r²SCAN+rVV10 predicts that monoclinic LaAcTh2As4 (P2/m) has a Th–As nearest-neighbor distance of 2.99 Å, a La–As nearest-neighbor distance of 3.11 Å and an Ac–As nearest-neighbor distance of 3.14 Å.
r2SCAN predicts that tetragonal NbPd5P (P4/mmm) has an on-site magnetic moment m_Nb of 0.19 μB.